Within r²SCAN+rVV10, a single Mo adatom on Co(0001) with Al in a quarter of its top layer (remark: not checked against measurements; the added element's arrangement is assumed) is found to have a hopping barrier along the easiest diffusion direction of 0.743 eV. Within optB88-vdW//rev-vdW-DF2, atomic carbon adsorbed as a layer on Ir(211) (1.09 nm² cell) (remark: the surface itself rearranges) is found to have a mean energy of formation per adsorbate from CH4(g) and H2(g) at 16.4 per nm² of 2.29 eV and a mean energy of formation per adsorbate from CH4(g) and H2(g) at 17.4 per nm² of 2.35 eV. the aqueous cleavage of the Si-O bond of Si(OH)2-O in the ring Si(OH)2O(SiH2O) (a cluster model of strained SiO2) by H3PO4 (3 further explicit waters, etchant at 1 mol/L, associative path) was studied in r²SCAN-D4/SMD//B3LYP-D4 (remark: this method missed its lab check; in ωB97M-V/SMD it lies below a neighboring minimum, so is no barrier from that side; a structure keeps a stray imaginary mode), where its ΔG(separated reactants → TS2) at 25 °C (H transfer) equals -2.8 kJ/mol. Within binary-encounter-Bethe (BEB) theory on Hartree-Fock orbitals with an ωB97M-V threshold, gaseous AsO2 (name: arsenic dioxide) (remark: not checked against measurements; its ionization threshold is unsure) is found to have an ionization rate constant K_iz for Maxwellian electrons at T_e = 2 eV of 5.2e-17 m³/s, an ionization rate constant K_iz for Maxwellian electrons at T_e = 3 eV of 5.8e-16 m³/s, an ionization rate constant K_iz for Maxwellian electrons at T_e = 5 eV of 4.8e-15 m³/s and an ionization rate constant K_iz for Maxwellian electrons at T_e = 10 eV of 3e-14 m³/s. Ca2Pd2Ge [Fdd2] (r2SCAN structure, axes c < a < b) was studied in r²SCAN, where its ballistic-limit conductance per cross-sectional area, current crossing the (001) plane equals 0.0769 ×10¹⁵ S/m², its ballistic-limit conductance per cross-sectional area, current crossing the (100) plane equals 0.142 ×10¹⁵ S/m², its ballistic-limit conductance per cross-sectional area, current crossing the (010) plane equals 0.162 ×10¹⁵ S/m², its ballistic-limit conductance per cross-sectional area, current crossing the (110) plane equals 0.153 ×10¹⁵ S/m², its ballistic-limit conductance per cross-sectional area, current crossing the (101) plane equals 0.0967 ×10¹⁵ S/m² and its ballistic-limit conductance per cross-sectional area, current crossing the (011) plane equals 0.0926 ×10¹⁵ S/m². Within r²SCAN-D4//PBE0-D3(BJ), the gas-phase reaction AsH2(NHMe) → AsH3 + HN=CH2 (remark: not checked against measurements) is found to have a heat of reaction at 298 K (ΔH, negative if exothermic) of 76.9 kJ/mol. Within B2GP-PLYP-D3(BJ)//ωB97X-D3(BJ), the gas-phase electron-impact dissociative ionization FeI2(CO)4 + e⁻ → FeI2(CO)3⁺ (rearranged) + CO + 2e⁻ (remark: not checked against measurements; a ground state's spin is unsure; lacks the spin-orbit correction) is found to have a 0 K thermochemical threshold energy of 10.22 eV. Within HSE06, Pb_Sn in free-standing monolayer 1T-SnS2 (remark: such values missed their lab check) is found to have an acceptor level (0/−) above E_v of 2.10 eV, an acceptor level (0/−) below E_c of 0.43 eV, a (0/-1) charge transition level relative to the vacuum level of -5.34 eV, a double acceptor level (−/2−) above E_v of 2.67 eV, a double acceptor level (−/2−) below E_c of -0.15 eV and a (-1/-2) charge transition level relative to the vacuum level of -4.77 eV. The H interstitial adjacent to a Hf vacancy (H_i–V_Hf) in hafnium zirconate [Pc, no. 7] (polar orthorhombic phase, Hf and Zr in alternate (001) planes, charge -3, C1 symmetry, local vibrational mode: the 2nd highest of 2, a bend or wag of H across its bond to O) was studied in RPBE at r²SCAN's lattice, where its wave number within the harmonic approximation equals 833 cm^-1. MeOH adsorbed on bare rutile SnO2(110) (coverage 0.78 per nm², intact) was studied in r²SCAN+rVV10, where its Bader net charge on the adsorbed molecule or its fragments equals 0.05 e and its vacuum level shift upon adsorption equals -0.52 eV. Within r²SCAN, a Ru-for-Ga substitution (Ru_Ga) in CuAu-I GaAlAs2 (an ordered alloy) is found to have a QTAIM charge of the Ru atom with the defect in the +1 charge state of 0.15 e, a QTAIM charge of the Ru atom with the defect in the 0 charge state of 0.14 e, a QTAIM charge of the Ru atom with the defect in the -1 charge state of 0.10 e and a QTAIM charge of the Ru atom with the defect in the -2 charge state of 0.06 e. An O atom (neighbours Zn at 1.92 Å (which has 4 O), Zn at 1.95 Å (4 O), In at 2.15 Å (6 O); 2.3 Å from the defect) at an O vacancy (charge +2; the missing O was bonded to 2 In, 1 Ga and 1 Zn; nearest metals In at 1.9 Å, Zn at 2.0 Å, Ga at 2.4 Å, In at 2.6 Å and Zn at 3.2 Å) in non-crystalline In–Ga–Zn oxide with [In]:[Ga]:[Zn] = 1:1:4 was studied in r²SCAN (remark: not checked against measurements; a learned potential made the glass; without the cell's charged background, about 0.2 eV higher per unit of positive charge; with the core hole its sign may differ), where its initial-state contribution to the O 1s binding energy shift from the average over O atoms in the defect-free film equals 0.19 eV and its O 1s BE shift (initial state only, same atom, defective minus pristine) equals 0.81 eV.